Computed values

Within r2SCAN, Co₄Zn₃ (I4/mmm) is found to have an E_f of 0.01 eV atom⁻¹.
Within r2SCAN, Tl₂HgSnS₄ (I4̄2m) is found to have a mean atomic volume of 26.4 Å³/atom.